- SiH2Cl2 on the bare (110) surface of rutile TiO2, intact molecule, surface coverage 0.87 nm^-2: r2SCAN+rVV10 (remark: at best metastable, as a reacted form is lower in r2SCAN+rVV10) slab deformation energy 0.06 eV, ΔE_def of the adsorbate 0.02 eV, interaction energy of the deformed adsorbate and surface -0.91 eV, E_ads,nl (nonlocal dispersion part of the adsorption energy) -0.38 eV, ΔZPE_ads 0.03 eV, ω_max of the adsorbate (harmonic) 2339 cm^-1
- MoF6 on an initially clean, non-crystalline InGaZnO4 surface, intact molecule, surface coverage 0.86 nm^-2: r2SCAN+rVV10 (remark: partly dissociated, with a bond stretched by over 18%; one small patch, and a learned potential made the glass; a bond of the surface opens) slab deformation energy 3.95 eV, ΔE_def of the adsorbate 4.92 eV, interaction energy of the deformed adsorbate and surface -11.61 eV, E_ads,nl (nonlocal dispersion part of the adsorption energy) -0.33 eV
- H2 adsorbed on fluorinated bixbyite In2O3(111), with 10.1 F per nm², coverage 0.56 per nm², intact: r2SCAN+rVV10 (remark: one of several forms of this termination) slab deformation energy 0.01 eV, ΔE_def of the adsorbate 0.00 eV, interaction energy of the deformed adsorbate and surface -0.20 eV, E_ads,nl (nonlocal dispersion part of the adsorption energy) -0.06 eV, ΔZPE_ads 0.09 eV, ω_max of the adsorbate (harmonic) 4287 cm^-1
- EtCOOH adsorbed on bare TiN(100), coverage 0.86 per nm², intact: r2SCAN+rVV10 (remark: at best metastable, as a reacted form is lower in r2SCAN+rVV10) slab deformation energy 0.13 eV, ΔE_def of the adsorbate 0.23 eV, interaction energy of the deformed adsorbate and surface -1.59 eV, E_ads,nl (nonlocal dispersion part of the adsorption energy) -0.29 eV